GaBNAs (P-6m2) was studied in rev-vdW-DF2, where its C44 equals 6.40 GPa and its polycrystalline Poisson's ratio ν (Hill average) equals 0.251.

ZnBaSrN2 (I4mm) was studied in SevenNet-l3i5 (machine-learned potential), where its C44 equals 13.08 GPa, its polycrystalline Poisson's ratio ν (Hill average) equals 0.330, its isotropic aggregate V_P equals 3.923 km s⁻¹, its polycrystalline shear wave velocity equals 1.978 km s⁻¹ and its Θ_D (elastic) equals 237.5 K.

Mg5CaAs4 (P-3m1) was studied in PET-OMAD-S (machine-learned potential), where its C44 equals 31.40 GPa, its polycrystalline Poisson's ratio ν (Hill average) equals 0.263, its isotropic aggregate V_P equals 5.105 km s⁻¹, its polycrystalline shear wave velocity equals 2.895 km s⁻¹ and its Θ_D (elastic) equals 342.4 K.

Within PET-OMat-S (machine-learned potential), Zr2AgAs4 (P-4m2) is found to have a C44 of 36.92 GPa, a polycrystalline Poisson's ratio ν (Hill average) of 0.305, an isotropic aggregate V_P of 4.576 km s⁻¹, a polycrystalline shear wave velocity of 2.425 km s⁻¹ and a Θ_D (elastic) of 296.6 K.

YZrB4 (P6/mmm) was studied in PET-OMat-S (machine-learned potential), where its C44 equals 205.4 GPa, its polycrystalline Poisson's ratio ν (Hill average) equals 0.125, its isotropic aggregate V_P equals 8.912 km s⁻¹, its polycrystalline shear wave velocity equals 5.834 km s⁻¹ and its Θ_D (elastic) equals 852.6 K.

Within MACE-MPA-0 (machine-learned potential), Cu3MoTi4 (P4/mmm) is found to have a C44 of 55.00 GPa, a polycrystalline Poisson's ratio ν (Hill average) of 0.342, an isotropic aggregate V_P of 5.302 km s⁻¹, a polycrystalline shear wave velocity of 2.598 km s⁻¹ and a Θ_D (elastic) of 352.9 K.

Within SevenNet-0 (machine-learned potential), PtRu3Y2 (R-3m) is found to have a C44 of 25.53 GPa, a polycrystalline Poisson's ratio ν (Hill average) of 0.433, an isotropic aggregate V_P of 4.587 km s⁻¹, a polycrystalline shear wave velocity of 1.572 km s⁻¹ and a Θ_D (elastic) of 202.1 K.

Within PET-OMat-S (machine-learned potential), ZnMg2Se2Te (I-4m2) is found to have a C44 of 19.76 GPa, a polycrystalline Poisson's ratio ν (Hill average) of 0.333, an isotropic aggregate V_P of 4.080 km s⁻¹, a polycrystalline shear wave velocity of 2.044 km s⁻¹ and a Θ_D (elastic) of 224.5 K.

TaNb (Fd-3m) was studied in PBEsol, where its C44 equals 49.96 GPa, its Drude plasma energy ħω_p averaged over directions equals 9.032 eV, its directionally averaged resistivity–mean free path product equals 4.058 10⁻¹⁶ Ω m², its polycrystalline Poisson's ratio ν (Hill average) equals 0.368, its isotropic aggregate V_P equals 4.582 km s⁻¹ and its polycrystalline shear wave velocity equals 2.095 km s⁻¹.

TiIr2Al (I4/mmm) was studied in PET-OMat-S (machine-learned potential), where its C44 equals 104.4 GPa, its polycrystalline Poisson's ratio ν (Hill average) equals 0.303, its isotropic aggregate V_P equals 5.251 km s⁻¹, its polycrystalline shear wave velocity equals 2.789 km s⁻¹ and its Θ_D (elastic) equals 380.5 K.

Within PET-OMat-S (machine-learned potential), ZnAu2Al (P63/mmc) is found to have a C44 of 13.88 GPa, a polycrystalline Poisson's ratio ν (Hill average) of 0.400, an isotropic aggregate V_P of 3.483 km s⁻¹, a polycrystalline shear wave velocity of 1.421 km s⁻¹ and a Θ_D (elastic) of 184.1 K.

Within PET-OMAD-S+D3(BJ) (machine-learned potential), CuInSnS4 (I-4) is found to have a C44 of 30.14 GPa, a polycrystalline Poisson's ratio ν (Hill average) of 0.282, an isotropic aggregate V_P of 3.705 km s⁻¹, a polycrystalline shear wave velocity of 2.040 km s⁻¹ and a Θ_D (elastic) of 242.7 K.